| Compound | Case | Functional | Remark | Result |
|---|---|---|---|---|
| AlN(0001) surface with 3/4 of the topmost Al atoms terminated by NH2 and the remaining 1/4 by NH3 | Al atom (bonded to 3 Cl, and to 3 N of the surface) of intact adsorbed AlCl3, coverage 1.00 per nm² | r2SCAN ΔSCF on r2SCAN+rVV10 geometries | its lab check passed, but had no case like this; the slab has an unscreened polarization field; the slab's own field lowers the top's lines by roughly 0.55 eV against the substrate's | ΔEB(Al 2p3/2) relative to the substrate line 0.19 eV; Al 2p3/2 core-level shift excluding final-state screening, relative to the same line of the substrate -0.04 eV |
| am-Al2O3 with a surface F concentration of 7.2 at./nm² | surface Al atom (bonded to F and 3 O; 1.6 Å below the adsorbate-free surface's top heavy atom) beside intact adsorbed H2O, coverage 0.90 per nm² | HSE06 ΔSCF on r2SCAN+rVV10 geometries | its lab check passed, but had no case like this; one small patch, and a learned potential made the glass; the surface is metastable, as it has a lower form; a bond of the surface opens | ΔEB(Al 2p3/2) relative to the substrate line -0.11 eV |
| bare (110) face of RuAl | surface Al atom (bonded to 6 Ru and 2 Al, and to O of the adsorbate; 0.1 Å above the adsorbate-free surface's top heavy atom) beside intact adsorbed acetic acid, coverage 1.00 per nm² | r2SCAN ΔSCF on r2SCAN+rVV10 geometries | its lab check passed, but had no case like this | ΔEB(Al 2p3/2) relative to the substrate line 0.68 eV; Al 2p3/2 core-level shift excluding final-state screening, relative to the same line of the substrate 0.75 eV; final-state relaxation term in BE(Al 2p3/2) − BE(substrate Al 2p3/2) -0.07 eV |
| bare (110) face of NiAl | surface Al atom (bonded to 6 Ni and 2 Al, and to O of the adsorbate; 0.2 Å above the adsorbate-free surface's top heavy atom) beside intact adsorbed EtCOOH, coverage 1.08 per nm² | PBEsol ΔSCF on r2SCAN+rVV10 geometries | its lab check passed, but had no case like this | ΔEB(Al 2p3/2) relative to the substrate line 0.48 eV |